HSE06 on r2SCAN geometries predicts that an O atom (bonded to 1 In and 3 Ga; 2.49 Å from the defect) at an O vacancy holding two H (charge 0; as two H on metals; the missing O was bonded to 1 In and 2 Ga; nearest metals Ga at 2.0 Å, Ga at 2.2 Å, In at 2.3 Å, Ga at 2.8 Å and Ga at 3.5 Å) in amorphous indium-gallium oxide (1:2 In:Ga) (remark: such values missed their lab check; a learned potential made the glass) has a ¹⁷O quadrupolar coupling constant C_Q of 1.63 MHz.